crystal; symmetry; case; functional; a [Å]; mean dopant–neighbour distance over the 12 closest atoms [Å]; ΔV_atom/V_atom [%]
intermetallic Cr3Al; Pm-3n; In at the Al position (In_Al), doped with 25% indium; r2SCAN meta-GGA; 4.615; 2.646; 3.495